| compound | symmetry | case | method | result |
|---|---|---|---|---|
| scandium dioxide | No. 12 | +1.2% biaxial strain parallel to (001) | SevenNet-l3i5+D3(BJ) (machine-learned potential) | E_strain 2.536 meV per atom; mean in-plane stress σ∥ (positive = tensile) 3.124 GPa |
| NiAgS2 | No. 194 | - | PBEsol+SOC | N(E) within ~0.2 eV of EF 0.642 states/eV per atom |